LiBeSb [Cmc2<sub>1</sub>], Mg replacing Li (Mg<sub>Li</sub>), substituted fraction x = 1/8 | PET-OMat-S (machine-learned potential) | substitution energy E<sub>sub</sub>: 1.03 eV
La<sub>2</sub>Fe<sub>2</sub>O<sub>3</sub>S<sub>2</sub> [I4/mmm], (100)-oriented surface, d<sub>slab</sub> = 5.9 Å | GGA-PBEsol | magnetization M: 0.76 μB per atom
La3HfSb5 [P63/mcm], neutral Sb vacancy (7-fold site), 36-atom cell | GGA-PBEsol | DOS near E<sub>F</sub> (about ±0.4 eV): 0.347 states/eV per atom
HfTaS3Se [Pm], sheet, 3-layer slab | HSEsol | DOS near E<sub>F</sub> (about ±0.2 eV): 0.311 states/eV per atom